HISS predicts that Ca2Cu3Si (R-3m) (on the lattice of Ca2Ir3Si) has a N(E) within ~0.2 eV of EF of 0.343 states/eV per atom. HSE06 gives Rh3Sn (Pm-3m) a N(E) within ~0.2 eV of EF of 0.540 states/eV per atom, an avg. Fermi velocity vF of 5.280 10⁵ m/s, a G_VRH of 79.31 GPa, a polycrystalline Young's modulus (Hill) of 213.4 GPa, a single-crystal elastic constant C11 of 285.2 GPa and a single-crystal elastic constant C12 of 203.0 GPa.